Simulation summary

hexagonal YZnSn (space group P63/mmc)
functional: PBEsol with spin–orbit coupling
phonon energy below which half of the resistivity at 77 K lies: 13 meV